Calculated properties

1. monoclinic Pb₇S₂Se₅ (C2/m): DFT (PBEsol) density 8.234 g/cm³, mean distance to the nearest neighbour 2.991 Å, lattice constant a 18.61 Å, lattice constant b 4.271 Å, lattice constant c 10.45 Å, β of the conventional cell 112.0 °